PBEsol ΔSCF on r2SCAN+rVV10 geometries predicts that a surface Si atom (bonded to 4 Ni and Si, and to Si of the adsorbate; 0.1 Å above the adsorbate-free surface's top heavy atom) beside reacted SiH3Cl (split into SiH3 (on Ni and Si) and Cl (on Si)) on clean NiSi(010) surface (indexed in Pnma with b as the shortest axis) (adsorbed at a surface density of 0.89 × 10¹⁴ per cm²) (remark: its lab check passed, but had no case like this; the thin slab distorts; the surface is metastable, as it has a lower form; other products may be lower) has a binding energy of the Si 2p3/2 photoemission line (zero at the Fermi level, calibrated using one measured line) of 99.43 eV and a binding energy offset of the silicon 2p3/2 photoemission peak from the substrate's own peak of -0.33 eV.
PBEsol ΔSCF on r2SCAN+rVV10 geometries gives a surface Si atom (bonded to 3 Si, and to B of the adsorbate; 0.2 Å below the adsorbate-free surface's top heavy atom) beside intact adsorbed BCl3 on bare Si(100), with buckled dimers (p(2×2)) (coverage 0.85 per nm²) (remark: its lab check passed, but had no case like this; at best metastable, as a reacted form is lower) a Si 2p3/2 core-electron binding energy (CEBE) from the adsorbate-free substrate's vacuum level on a scale anchored to one measured line of 104.11 eV and a binding energy offset of the silicon 2p3/2 photoemission peak from the substrate's own peak of -0.23 eV.
HSE06 ΔSCF on r2SCAN+rVV10 geometries predicts that a Si atom (in Cl5Si2; bonded to 2 Cl and Si, and to O of the surface) of the adsorbed product of the step O-H* + Si2Cl6 → O-Si(SiCl3)Cl2* + HCl (SiCl3 = trichlorosilyl) on α-cristobalite SiO2(101) with 4.9 single silanols per nm² (coverage 0.61 per nm²) (remark: its lab check passed, but had no case like this; the product may have lower forms) has a Si 2p3/2 core-electron binding energy (CEBE) from the adsorbate-free substrate's vacuum level on a scale anchored to one measured line of 108.77 eV and a binding energy offset of the silicon 2p3/2 photoemission peak from the substrate's own peak of 0.08 eV.
PBEsol ΔSCF on r2SCAN+rVV10 geometries predicts that a Si atom (bonded to 3 H, and to 3 Mo of the surface) of intact adsorbed Si2H6 on pristine molybdenum (110) substrate (adsorbed at a surface density of 0.89 × 10¹⁴ per cm²) (remark: its lab check passed, but had no case like this; partly dissociated, with a bond stretched by over 18%; at best metastable, as a reacted form is lower) has a binding energy of the Si 2p3/2 photoemission line (zero at the Fermi level, calibrated using one measured line) of 99.92 eV.
r2SCAN ΔSCF on r2SCAN+rVV10 geometries gives a surface Si atom (bonded to 2 Si and 3 Ti, and to O of the adsorbate; level with the adsorbate-free surface's top heavy atom) beside intact adsorbed acetone on clean (001) face of TiSi2 in the C54 structure (adsorbed at a surface density of 0.64 × 10¹⁴ per cm²) (remark: its lab check passed, but had no case like this; the thin slab distorts; the surface is metastable, as it has a lower form) a binding energy of the Si 2p3/2 photoemission line (zero at the Fermi level, calibrated using one measured line) of 99.81 eV, a binding energy offset of the silicon 2p3/2 photoemission peak from the substrate's own peak of 0.83 eV, an initial-state Si 2p3/2 chemical shift referenced to the substrate signal of 0.80 eV and a final-state term of ΔEB(Si 2p3/2) relative to the substrate peak of 0.03 eV.
PBEsol ΔSCF on r2SCAN+rVV10 geometries gives a Si atom (in SiH3; bonded to 3 H, and to O of the surface) of reacted SiH3Cl (split into SiH3 (on O) and Cl (on Al)) on bare α-Al2O3(0001) (coverage 0.73 per nm²) (remark: its lab check passed, but had no case like this; other products may be lower) a Si 2p3/2 core-electron binding energy (CEBE) from the adsorbate-free substrate's vacuum level on a scale anchored to one measured line of 106.37 eV.
RPBE ΔSCF on r2SCAN+rVV10 geometries gives a surface Si atom (bonded to 3 Co and 3 Si, and to C of the adsorbate; level with the adsorbate-free surface's top heavy atom) beside reacted CF3 (split into CF2 (on Co and Si) and F (on Si)) on CoSi2(111) without adsorbates, its outer trilayer consisting of one Co plane between two Si planes (adsorbed at a surface density of 0.91 × 10¹⁴ per cm²) (remark: its lab check passed, but had no case like this; other products may be lower) a binding energy of the Si 2p3/2 photoemission line (zero at the Fermi level, calibrated using one measured line) of 99.05 eV and a binding energy offset of the silicon 2p3/2 photoemission peak from the substrate's own peak of -0.44 eV.
PBEsol ΔSCF on r2SCAN+rVV10 geometries predicts that a Si atom (in C2H6Si; bonded to 2 C, and to 2 Ir of the surface) of the adsorbed product of the step SiMe3* → SiMe2* + Me* (earlier: SiMe3(NMe2) dissociates at its bond to NMe2) on pristine iridium (111) substrate (adsorbed at a surface density of 0.98 × 10¹⁴ per cm²) (remark: its lab check passed, but had no case like this; the product may have lower forms) has a binding energy of the Si 2p3/2 photoemission line (zero at the Fermi level, calibrated using one measured line) of 99.30 eV.
r2SCAN ΔSCF on r2SCAN+rVV10 geometries gives a surface Si atom (bonded to 3 N, and to O of the adsorbate; 1.5 Å below the adsorbate-free surface's top heavy atom) beside reacted O3 (split into O2 (on Si) and H2NO (with NH2 from the slab, with no bond to the surface)) on β-Si3N4(0001) with 6.0 NH2 and 6.0 NH per nm² (coverage 0.67 per nm²) (remark: its lab check passed, but had no case like this; other products may be lower) a Si 2p3/2 core-electron binding energy (CEBE) from the adsorbate-free substrate's vacuum level on a scale anchored to one measured line of 105.07 eV, a binding energy offset of the silicon 2p3/2 photoemission peak from the substrate's own peak of 0.40 eV, an initial-state Si 2p3/2 chemical shift referenced to the substrate signal of 0.25 eV and a final-state term of ΔEB(Si 2p3/2) relative to the substrate peak of 0.15 eV.
PBEsol ΔSCF on r2SCAN+rVV10 geometries predicts that a surface Si atom (bonded to Si and 2 Ge, and to O of the adsorbate; 0.1 Å below the adsorbate-free surface's top heavy atom) beside reacted hexafluoroacetylacetone (enol) (turned into C5H3F6O2 (with H from the slab, on Si)) on Si0.5Ge0.5(100)-2×1 with 1 ML of H (one on every dimer atom) (adsorbed at a surface density of 0.82 × 10¹⁴ per cm²) (remark: its lab check passed, but had no case like this; one random arrangement of the alloy; other products may be lower) has a Si 2p3/2 core-electron binding energy (CEBE) from the adsorbate-free substrate's vacuum level on a scale anchored to one measured line of 104.96 eV and a binding energy offset of the silicon 2p3/2 photoemission peak from the substrate's own peak of 0.88 eV.